DFT results

When the model's 2 O atoms bonded to two Al in the amorphous Al2O3 in a stack of a-Al₂O₃ on a-InGaZn₄O₇ is calculated with PBEsol on HSE06 geometries (remark: atoms' shifts narrowly missed their lab check; one small model of the interface), the mean initial-state O 1s binding energy shift relative to the average in the amorphous Al₂O₃ interior is -0.66 eV, the lowest value of the initial-state O 1s core-level shift (CLS) with the mean line inside the a-Al₂O₃ layer taken as zero is -1.27 eV and the O 1s ΔBE_max (initial state, vs. a-Al₂O₃ interior mean) is -0.06 eV.

We ran hybrid DFT (HSE06) on Mg on Si's site next to Mg on Si's site in alpha-quartz SiO2 [P3221] (in its lowest form at each charge) (remark: depends on the cell's size; not checked against measurements) and found that its relaxation volume in charge state 0 is 21.1 Å^3, its strain derivative of the formation energy in charge state 0 under tensile biaxial strain in the (001) plane is -77 meV/%, its strain sensitivity of the defect formation energy under [100] uniaxial tensile stress, signed minimum over orientations (q = 0) is -90 meV/% and its highest slope of formation energy vs. tensile strain among defect orientations, uniaxial stress along [100], charge 0 is 30 meV/%.

When the gas-phase dissociative electron attachment e⁻ + Cu(nacnac)(CNMe) → Cu(nacnac) + CNMe⁻ (as loosely held pieces) (CNMe: methyl isocyanide, nacnac: N,N'-dimethyl-2,4-pentanediiminato) is calculated with r2SCAN-D4//ωB97X-D3(BJ) (remark: not checked against measurements), the thermochemical threshold E_th(0 K) is 1.94 eV.

When a lone Pt ad-atom on Nb(110) is calculated with DFT-PBEsol (remark: the same calculation in r2SCAN+rVV10 missed its lab check on metal adatoms), the ΔE_ads from the free atom (negative = exothermic) is -7.207 eV.